Calculated properties

manganese disulfide (MnS2) in Pm, neutral interstitial S, 24-atom cell; OFR2; electronic density of states near the Fermi level (within about 0.4 eV) 0.240 states/eV per atom; M_tot per cell 0.000 μ_B; maximum site-projected spin moment 2.724 μ_B
intermetallic Zr3Co2Ga4 in P-6; hybrid DFT (HSE06); electronic density of states near the Fermi level (within about 0.4 eV) 0.360 states/eV per atom
intermetallic Pt2CuAl in P4/mmm; r²SCAN+D3(BJ)-ATM; electronic density of states near the Fermi level (within about 0.4 eV) 0.205 states/eV per atom
intermetallic Sc3Rh in Pnma; DFT-PBEsol; electronic density of states near the Fermi level (within about 0.4 eV) 1.047 states/eV per atom
Mn3AuN (manganese gold nitride) in Pm-3m, As substituting for N, 1 in 8; DFT-PBEsol (remark: not the ground state); electronic density of states near the Fermi level (within about 0.4 eV) 0.705 states/eV per atom; spin polarisation of the electronic states near the Fermi level -11.80 %; M_tot per cell 76.55 μ_B; maximum site-projected spin moment 3.031 μ_B
TaMo3Se7Te in P3m1; DFT (LDA); electronic density of states near the Fermi level (within about 0.4 eV) 0.244 states/eV per atom
1T-ZrTe2 in P-3m1, Pb substituting for Zr, 11.1% Pb; r²SCAN+rVV10; electronic density of states near the Fermi level (within about 0.4 eV) 0.331 states/eV per atom
intermetallic Mg5Zr2Ta2 in Immm; hybrid DFT (HSE06); electronic density of states near the Fermi level (within about 0.4 eV) 0.475 states/eV per atom; polycrystalline shear modulus in the Voigt-Reuss-Hill approximation 47.49 GPa; Young's modulus E in the Hill approximation 115.3 GPa; max. Γ phonon freq. (computed cell) 262.1 cm⁻¹; ν (Hill average) 0.214; longitudinal acoustic velocity (polycrystalline average) 4.769 km s⁻¹
intermetallic BaPt2Au3 in P6/mmm; DFT (LDA) (remark: doubtful); electronic density of states near the Fermi level (within about 0.4 eV) 0.392 states/eV per atom
MoSi7C8 in P3m1, In substituting for Si (site 4 of 7), 14.3% In; N12-SX; electronic density of states near the Fermi level (within about 0.4 eV) 0.116 states/eV per atom
intermetallic ScAgZn2 in Fm-3m; WC; electronic density of states near the Fermi level (within about 0.4 eV) 0.385 states/eV per atom
SrPdSi (strontium palladium silicide) in P213, Pt substituting for Pd, 1 in 16; SCAN+rVV10; electronic density of states near the Fermi level (within about 0.4 eV) 0.282 states/eV per atom
GdNiP in P63/mmc, Se substituting for P, 1 in 12; DFT-PBEsol; electronic density of states near the Fermi level (within about 0.4 eV) 0.487 states/eV per atom; spin polarisation of the electronic states near the Fermi level 6.76 %; M_tot per cell 86.07 μ_B; maximum site-projected spin moment 7.022 μ_B
Lu5Si3 (lutetium silicide) in P63/mcm, As substituting for Si, 16.7% As; DFT (r2SCAN); electronic density of states near the Fermi level (within about 0.4 eV) 0.482 states/eV per atom
intermetallic Pd3Au7 in C2/m; DFT (r2SCAN); electronic density of states near the Fermi level (within about 0.4 eV) 0.359 states/eV per atom
ordered Ag3In0.5Al0.5 in R-3, Pb substituting for In, 1 in 4; DFT (r2SCAN); electronic density of states near the Fermi level (within about 0.4 eV) 0.271 states/eV per atom
LaScC (lanthanum scandium carbide) in Pmmn, Y substituting for La, 1 in 12; AM05; electronic density of states near the Fermi level (within about 0.4 eV) 0.960 states/eV per atom
intermetallic Ta5Ru3 in P4/mmm, Hf substituting for Ta (site 3 of 3), 1 in 20; DFT-PBEsol; electronic density of states near the Fermi level (within about 0.4 eV) 0.915 states/eV per atom
LaPt2PdSi2 (lanthanum platinum palladium silicide) in C2/m; DFT-PBEsol; electronic density of states near the Fermi level (within about 0.4 eV) 0.488 states/eV per atom
intermetallic ScCoSn4 in Fmmm, Zn substituting for Co, 1 in 4; hybrid DFT (HSE06); electronic density of states near the Fermi level (within about 0.4 eV) 0.451 states/eV per atom
LaRhPF in P4/nmm; DFT-PBEsol; electronic density of states near the Fermi level (within about 0.4 eV) 0.459 states/eV per atom
body-centered cubic vanadium, substitutional Pt, 12.5% Pt; r²SCAN+SOC; electronic density of states near the Fermi level (within about 0.4 eV) 1.092 states/eV per atom
RuCuO4 (ruthenium copper oxide) in Pnc2, Ti substituting for Ru, 1 in 4; r²SCAN+rVV10 (remark: doubtful: the cells may be in different spin or electronic states, so their differences needn't come from the stated change); electronic density of states near the Fermi level (within about 0.4 eV) 0.328 states/eV per atom; spin polarisation of the electronic states near the Fermi level 13.24 %; M_tot per cell 2.026 μ_B
UReB3 (uranium rhenium boride) in P63/mmc, Y substituting for U, 1 in 6; hybrid DFT (HSE06); electronic density of states near the Fermi level (within about 0.4 eV) 0.239 states/eV per atom